Computed values

Q: What does r²SCAN give for the barium silicide Ba2Si (P-62m, No. 189)?
A: The bulk elastic modulus is 25 GPa.

Q: What does r²SCAN give for K2S3Sc6Se6 (001) (P2/m, No. 10)?
A: The surface energy σ is 0.54 J/m2.

Task: estimate the r²SCAN result for Ag7Al7Te32Tl2Zn16 (Cm, No. 8).
Answer: V/N 30.2 A^3/atom

Task: estimate the r²SCAN result for the gold molybdenum oxide Au2MoO4 (P42/mcm, No. 132).
Answer: formation energy per atom -1.08 eV per atom

Task: estimate the r2SCAN+U result for Al7AsCdMn12O48Si11 (P1, No. 1).
Answer: V/N 10.1 A^3/atom

Q: What does r²SCAN give for the nickel titanium telluride NiTi2Te4 (C2/m, No. 12)?
A: The density is 5.91 g/cm^3, the energy relative to competing phases is 8 meV/atom, the cohesive energy (E_coh) is 4.02 eV per atom and the total density of states (TDOS) at E_F is 0.29 per eV per atom.

Q: What does r²SCAN give for Li2TeF6 (P-31m)?
A: The bulk elastic modulus is 62 GPa.

Q: What does r²SCAN give for AlB2-type ScZn2?
A: The modulus of elasticity in shear is 59 GPa and the elastic modulus (E) is 145 GPa.

Task: estimate the r²SCAN result for the barium niobium fluoride Ba4Nb3F20 (Cc, No. 9).
Answer: density 4.55 g/cm^3, energy relative to competing phases 41 meV/atom and cohesive energy (E_coh) 5.39 eV per atom

Task: estimate the r2SCAN+rVV10 result for the praseodymium silver telluride PrAgTe2 (P-421m, No. 113).
Answer: degree of elongation of the equilibrium particle shape 1, ECS flatness 1.17, relative area of the most exposed facet family in the Wulff construction 33 %, weighted surface energy of the Wulff shape 0.55 J/m2, E_form (5 nm NP) -0.935 eV per atom and equilibrium morphology sphericity 0.95

Task: estimate the r²SCAN result for the (331) surface of Ag4Au9 (Fm-3m).
Answer: surface energy σ 1.02 J/m2

Q: What does r2SCAN+rVV10 give for Al8Ga8GeSb8Si3Te4 (P222, No. 16)?
A: The density is 4.58 g/cm^3, the energy relative to competing phases is 25 meV/atom and the cohesive energy (E_coh) is 3.49 eV per atom.

Task: estimate the HSE result for Ruddlesden–Popper Al2Nd2O7Sr (remark: 4f levels left out).
Answer: calculated smallest direct band-gap energy E_g,dir 5.18 eV and calculated band gap including spin-orbit coupling 4.81 eV

Task: estimate the r2SCAN+U result for the (001) surface of tungsten oxide WO3 (P-421m, No. 113) (on: cation).
Answer: adsorption energy E_ads of H2O on a surface metal or metalloid cation -0.93 eV, adsorption energy E_ads of NH3 on a surface metal or metalloid cation -1.28 eV and adsorption energy difference (H2O minus NH3) at a metal or metalloid cation site 0.35 eV

Task: estimate the r²SCAN result for the cobalt chromium oxide CoCr2O6 (P42/mnm, No. 136).
Answer: V/N 9.1 A^3/atom

Q: What does HSE give for the strontium calcium germanide SrCaGe (Pnma, No. 62)?
A: The calculated electronic band gap is 0.85 eV.